Crystal, Symmetry, Theory, Minimum distance from Si to its nearest neighbors [Å], Maximum distance from Si to its first-shell neighbors [Å]
SiSn, Cm, DFT-PBEsol, 2.347, 2.600
Co1 Ge1 Ni3 Si3, Pm, DFT-PBEsol, 2.246, 2.657
Pt3Ni3GeSi5, Pm, DFT-PBEsol, 2.346, 3.020
Sn3GeSi2N8, Pm, DFT (r2SCAN), 1.714, 1.831
GeSi2O6, C2, DFT (r2SCAN), 1.614, 1.624